DFT-PBEsol gives antimony replacing tin (Sb_{Sn}) in Mn₂ZrSnO₆ (No. 146) (1 in 4) a M_tot per cell of 0.939 μ_B and a highest spin moment of any atom of 4.325 μ_B.

DFT-PBEsol gives a neutral Si vacancy in orthorhombic tridymite (SiO2) (C2221) (36-atom cell) a M_tot per cell of 1.999 μ_B and a highest spin moment of any atom of 0.704 μ_B.

DFT-r2SCAN gives a neutral P vacancy (next to 1 Al and 3 Ga) in GaAlP2 (R3m) (28-atom cell) (remark: doubtful) a M_tot per cell of 1 μ_B.

DFT-PBE gives arsenic replacing carbon (As_{C}) (site 6 of 6) in ZrSiC₂ (No. 156) (1 in 18) (remark: doubtful: the moment doesn't fit the electron count, so bands are partly filled on this k-mesh) a M_tot per cell of 0.620 μ_B and a highest spin moment of any atom of 0.111 μ_B.